Calculated properties

compound	system	theory	remark	result
a shorted capacitor of polar (Pca21) Hf0.5Zr0.5O2 (001) between O-ended RuO2(100) electrodes	8 cation planes thick, ordered alloy, rutile RuO2 strained to fit the film, abrupt single-domain model, polarization counted from cubic fluorite, with 1/2 O added and 1/2 H added for each outermost cation at its top interface, polarized toward the top interface, planes counted from the interface that the polarization points away from	r2SCAN+rVV10	not checked against measurements	LDOS at EF (cation plane 7) 0.0019 per eV per cation; LDOS at EF (cation plane 8) 0.029 per eV per cation
ferroelectric o-phase (Pca21) ZrO2 (001) layer between two grounded Ti-terminated TiN (111) contacts	8 cation planes thick, rock-salt TiN strained to fit the film, abrupt single-domain model, polarization counted from cubic fluorite, with 1/2 O added for each outermost cation at its top interface, polarized away from the top interface, planes counted from the interface that the polarization points away from	r2SCAN+rVV10	not checked against measurements	LDOS at EF (cation plane 7) 0.15 per eV per cation; LDOS at EF (cation plane 8) 0.36 per eV per cation
orthorhombic (Pca2_1) ZrO2(001) ferroelectric capacitor with W(110) electrodes at zero bias	8 cation planes thick, bcc W strained to fit the film, abrupt single-domain model, polarization counted from cubic fluorite, with 1/2 O added and 1/2 H added for each outermost cation at its top interface, polarized away from the top interface, planes counted from the interface that the polarization points away from	r2SCAN+rVV10	not checked against measurements	LDOS at EF (cation plane 7) 0.0077 per eV per cation; LDOS at EF (cation plane 8) 0.20 per eV per cation
a shorted capacitor of wurtzite Zn0.67Mg0.33O (0001) between W(110) electrodes	8 cation planes thick, ordered alloy with zigzag chains of the rarer cation, bcc W strained to fit the film, single domain, planes counted from the interface that the polarization points away from	r2SCAN+rVV10	not checked against measurements; the electrode is strained by up to 5.7%; an interface reacted	LDOS at EF (cation plane 7) 0.0060 per eV per cation; LDOS at EF (cation plane 8) 0.052 per eV per cation
a shorted capacitor of polar (Pca21) HfO2 (001) between Ti-ended TiN(111) electrodes	8 cation planes thick, rock-salt TiN strained to fit the film, abrupt single-domain model, polarization counted from cubic fluorite, with 1/2 O added and 1/2 H added for each outermost cation at its top interface, polarized away from the top interface, planes counted from the interface that the polarization points away from	r2SCAN+rVV10	not checked against measurements	LDOS at EF (cation plane 7) 0.018 per eV per cation; LDOS at EF (cation plane 8) 0.28 per eV per cation
capacitor at V = 0 (film: wurtzite Ga0.67Sc0.33N (0001), both electrodes: CoSi2 (111) with Si termination)	8 cation planes thick, ordered alloy with zigzag chains of the rarer cation, fluorite-type CoSi2 strained to fit the film, abrupt single-domain model, planes counted from the interface that the polarization points away from	r2SCAN+rVV10	not checked against measurements	LDOS at EF (cation plane 7) 0.0082 per eV per cation; LDOS at EF (cation plane 8) 0.079 per eV per cation
a shorted capacitor of polar (Pca21) Hf0.5Zr0.5O2 (001) between Ni(001) electrodes	10 cation planes thick, ordered alloy, fcc Ni strained to fit the film, abrupt single-domain model, polarization counted from cubic fluorite, planes counted from the interface that the polarization points away from	r2SCAN+rVV10	not checked against measurements	LDOS at EF (cation plane 7) 2.6e-05 per eV per cation; LDOS at EF (cation plane 8) 0.00037 per eV per cation; LDOS at EF (cation plane 9) 0.0042 per eV per cation; LDOS at EF (cation plane 10) 0.070 per eV per cation
ferroelectric o-phase (Pca21) Hf0.5Zr0.5O2 (001) layer between two grounded Ti-terminated TiN (111) contacts	8 cation planes thick, ordered alloy, rock-salt TiN strained to fit the film, abrupt single-domain model, polarization counted from cubic fluorite, with Sc in place of all the outermost cations and 1/2 O removed for each outermost cation at its top interface, polarized toward the top interface, planes counted from the interface that the polarization points away from	r2SCAN+rVV10	not checked against measurements; the film became distorted at an interface	LDOS at EF (cation plane 7) 0.020 per eV per cation; LDOS at EF (cation plane 8) 0.15 per eV per cation
(0001)-oriented wurtzite-type Al0.86B0.14N between N-terminated MoN(0001) electrodes at zero bias	N = 8 cation planes, zigzag-chain ordering of the minority cation, MoN (NiAs type) strained to the film, sharp interfaces, monodomain, planes counted along P	r2SCAN+rVV10	not checked against measurements; the electrode is strained by up to 6.4%; an electrode reconstructed	LDOS at EF (cation plane 7) 0.00010 per eV per cation; LDOS at EF (cation plane 8) 0.00075 per eV per cation
a shorted capacitor of tetragonal (P4mm) PbZr0.5Ti0.5O3 (001) between Ni-ended NiAl(001) electrodes	16 cation planes thick, ending in (Zr,Ti)O2 below and PbO above, ordered alloy, CsCl-type NiAl strained to fit the film, abrupt single-domain model, polarized toward the top interface, planes counted from the interface that the polarization points away from	r2SCAN+rVV10	not checked against measurements	LDOS at EF (cation plane 7) 2.2e-06 per eV per cation; LDOS at EF (cation plane 8) 5e-06 per eV per cation; LDOS at EF (cation plane 9) 1.9e-06 per eV per cation; LDOS at EF (cation plane 10) 3.6e-05 per eV per cation; LDOS at EF (cation plane 11) 4.5e-05 per eV per cation; LDOS at EF (cation plane 12) 0.00041 per eV per cation
MFM capacitor of o-phase (Pca21) Hf0.5Zr0.5O2 (001) with its ZrN(001) top and bottom electrodes shorted	8 cation planes, ordered alloy model, ZrN in the rock-salt structure strained to fit the film, abrupt interfaces with a single polar domain, P counted from cubic fluorite, plane numbering from the interface the polarization is directed away from	r2SCAN+rVV10	not checked against measurements	LDOS at EF (cation plane 7) 0.021 per eV per cation; LDOS at EF (cation plane 8) 0.11 per eV per cation
Al(111)/wz-Al0.67Sc0.33N(0001)/Al(111) heterostructure under short-circuit conditions	8 cation planes thick, ordered alloy with zigzag chains of the rarer cation, fcc Al strained to fit the film, abrupt single-domain model, polarized from bottom to top, with one N vacancy in the outermost layer at the bottom interface, one per 55 Å², neutral cell, planes counted from the interface that the polarization points away from	r2SCAN+rVV10	not checked against measurements; an electrode reconstructed	LDOS at EF (cation plane 7) 0.0077 per eV per cation; LDOS at EF (cation plane 8) 0.056 per eV per cation
a shorted capacitor of polar (Pca21) Hf0.5Zr0.5O2 (001) on Ti-ended TiN(111) and under Al(111)	8 cation planes thick, ordered alloy, rock-salt TiN and fcc Al strained to fit the film, abrupt single-domain model, polarization counted from cubic fluorite, polarized toward the top interface, planes counted from the interface that the polarization points away from	r2SCAN+rVV10	not checked against measurements; the top electrode is strained by up to 6.9%; an electrode reconstructed	LDOS at EF (cation plane 7) 0.0099 per eV per cation; LDOS at EF (cation plane 8) 0.21 per eV per cation
short-circuited Pt/BaTiO3/Pt heterostructure (tetragonal P4mm film, all layers (001)-oriented)	17 cation planes, BaO-terminated, fcc Pt strained to the film, abrupt single-domain model, Sr in place of all the outermost cations at the top interface, polarized toward the top interface, planes counted from the interface the polarization points away from	r2SCAN+rVV10	not checked against measurements	LDOS at EF (cation plane 7) 7.5e-07 per eV per cation; LDOS at EF (cation plane 8) 9.6e-06 per eV per cation; LDOS at EF (cation plane 9) 6.2e-08 per eV per cation; LDOS at EF (cation plane 10) 4.5e-06 per eV per cation; LDOS at EF (cation plane 11) 8e-08 per eV per cation; LDOS at EF (cation plane 12) 4.7e-05 per eV per cation
W(110)/wz-Al0.67Sc0.33N(0001)/W(110) heterostructure under short-circuit conditions	8 cation planes thick, ordered alloy with zigzag chains of the rarer cation, bcc W strained to fit the film, abrupt single-domain model, with 1/3 N added for each outermost cation at its top interface, polarized away from the top interface, planes counted from the interface that the polarization points away from	r2SCAN+rVV10	not checked against measurements	LDOS at EF (cation plane 7) 0.0095 per eV per cation; LDOS at EF (cation plane 8) 0.044 per eV per cation
a shorted capacitor of polar (Pca21) Hf0.5Zr0.5O2 (001) on Ti-ended TiN(111) and under Ta(110)	8 cation planes thick, ordered alloy, rock-salt TiN and bcc Ta strained to fit the film, abrupt single-domain model, polarization counted from cubic fluorite, polarized toward the top interface, planes counted from the interface that the polarization points away from	r2SCAN+rVV10	not checked against measurements	LDOS at EF (cation plane 7) 0.013 per eV per cation; LDOS at EF (cation plane 8) 0.22 per eV per cation